First-principles data

magnesium-doped ZrO2, antipolar orthorhombic phase (Pbca), 9.38% of cation sites doped, 4.69% of oxygen sites vacant as compensation, 0 GPa, Zr29Mg3O61 quasirandom supercell, single configuration; HSE06 on r2SCAN+rVV10 geometries (remark: not checked against measurements); calculated band gap Eg (counting any defect levels) 5.29 eV
reaction Ir(acac)(CO)2(g) + 9/2 CH3OH(g) → Ir(s) + 4 CH3CHO(g) + 7/2 HCHO(g) + H2O(g), acac: acetylacetonate; ωB97M-V with measured sublimation enthalpies (remark: this method missed its lab check); ΔH(298 K) of reaction 2.82 eV